Computed values

Within HSE06, the point defect Zr_W (site 3 of 3) in AlTa6W5 [C2/m] (1-in-10 replacement) is found to have a DOS within ~0.4 eV of EF of 0.591 states/eV per atom. Within PBEsol+DMFT, FeTa5 [P4/mmm] is found to have a largest screened d-shell local moment in the paramagnetic phase of 0.454 μ_B, a maximum equal-time d-shell moment of 1.830 μ_B and a quasiparticle mass enhancement of 1.195. Within HSE06, the point defect N_O (next to 2 Sb and 1 Sc) in O4SbSc [C2/c] (1-in-16 replacement) is found to have a calculated largest Eg near the Fermi energy of 2.925 eV, a calculated E_LUMO − E_HOMO of 2.925 eV, a net magnetic moment of the simulation cell (spin only) of 1 μ_B and a highest spin moment of any atom of 0.730 μ_B. The point defect Ge_Si (site 1 of 2) in IrNb2PdSi2 [Pmc21] (1-in-8 replacement) was studied in r2SCAN, where its substitutional energy equals 0.8 eV. the orthorhombic NiO3Y (001) surface (film 7.7 angstroms in thickness) was studied in HSE06, where its highest spin moment of any atom equals 1.052 μ_B. Within MS0, the B4Ir4La (001) surface [P42/n] (film 7.9 angstroms in thickness) (remark: doubtful: it includes the strain energy of another functional's geometry) is found to have a γ_surf of 2.2 J m⁻². Within PBEsol, PdPt3Ge2 [Pmc21] is found to have a DOS within ~0.4 eV of EF of 0.199 states/eV per atom, a Voigt–Reuss–Hill shear modulus of 33.33 GPa, a VRH Young's modulus of 94.66 GPa, a Poisson's ratio (Hill) of 0.420, a longitudinal sound speed in the polycrystalline material of 3.990 km/s and an aggregate shear-wave velocity VS of 1.482 km/s. Within PBEsol, Ge substituting for Ni (site 1 of 2) in La4Ni3O8 [I4/mmm] (1 in 6) is found to have a DOS within ~0.4 eV of EF of 0.213 states/eV per atom, a spin polarization near the Fermi level of -20.60 %, a net magnetic moment of the simulation cell (spin only) of 0.975 μ_B and a highest spin moment of any atom of 0.670 μ_B. Within r2SCAN, the (110) surface of Fe5Co2Pt2Ni [P4mm] (5.7 Å film) is found to have a total magnetic moment per atom of 2.1 μB/atom. The (110) surface of MgLa2Zn [Fm-3m] (10.7 Å film) was studied in r2SCAN, where its mean nearest-neighbour distance equals 3.216 Å, its height difference between the highest and lowest nuclei in the film equals 8.247 Å and its minimum interatomic distance equals 3.179 Å. Within HSE06, AgAl6NiPt2 [P3m1] is found to have a calculated energy band gap of 0.0 eV. the AlGa2Mg3 (010) surface [Ibam] (film 14.2 angstroms in thickness) was studied in PBEsol, where its γ_surf equals 0.7 J m⁻². The (001) surface of ScPd4As2 [P42/mnm] (4.0 Å film) was studied in r2SCAN, where its work function φ equals 4.8 eV. Within PBEsol, As substituting for W (14-fold site) in W [Pm-3n] (1 in 32) is found to have a lattice parameter a of 5.028 Å, an avg. dopant–NN distance (14 neighbors) of 2.930 Å and a relative change in mean atomic volume of -0.262 %. the GaNi4Ta (010) surface [C2/m] (film 11.7 angstroms in thickness) was studied in r²SCAN+rVV10 (remark: doubtful: it includes the strain energy of another functional's geometry), where its γ_surf equals 2.9 J m⁻². Al4CuIr3 [P4/mmm] was studied in MACE-MPA-0 (machine-learned potential), where its formation energy from the elements equals -0.8 eV atom⁻¹. Fe4Mn3 [Fmm2] was studied in PBEsol, where its DOS within ~0.4 eV of EF equals 1.340 states/eV per atom, its spin polarization near the Fermi level equals 40.44 % and its highest spin moment of any atom equals 2.196 μ_B. the AgAuSr (110) surface [Pnma] (film 4.0 angstroms in thickness) was studied in HISS (remark: doubtful: it includes the strain energy of another functional's geometry), where its γ_surf equals 0.7 J m⁻². Within HSE06, Zn substituting for In in GdInO3 [P63cm] (1 in 6) (remark: doubtful: it includes the strain energy of another functional's geometry) is found to have a substitutional energy of 2.6 eV. Within LDA, the point defect O_F in rutile F2Mg (-1% (001) epitaxial strain, dopant fraction 1/16) is found to have a net magnetic moment of the simulation cell (spin only) of 1 μ_B and a highest spin moment of any atom of 0.850 μ_B. Within TM, ordered Sr0.375Ca0.625 [R-3m] (remark: doubtful: it includes the strain energy of another functional's geometry) is found to have a formation energy from the elements of 0.0 eV atom⁻¹. Co3Nb2Ru [P63/mmc] was studied in r2SCAN, where its formation energy from the elements equals -0.1 eV atom⁻¹. The (010) surface of Ta3W2Mo [Cmmm] (6.8 Å film) was studied in EAM (force field), where its γ_surf equals 2.1 J m⁻². Within EV93, the point defect Co_Pt (site 1 of 3) in AlPt5 [Cmmm] (1-in-30 replacement) is found to have a DOS within ~0.4 eV of EF of 0.690 states/eV per atom, a spin polarization near the Fermi level of -3.67 %, a net magnetic moment of the simulation cell (spin only) of 2.979 μ_B and a highest spin moment of any atom of 1.953 μ_B.